Simulation summary

MACE-MPA-0 (machine-learned potential) gives CaRuNiSi2 (I-4m2) a lowest optical phonon at the zone centre (negative if imaginary) of 152.9 cm⁻¹.

GGA-PBEsol gives Ca$_3$Ir$_2$B (C2/c) a lowest optical phonon at the zone centre (negative if imaginary) of 40.49 cm⁻¹.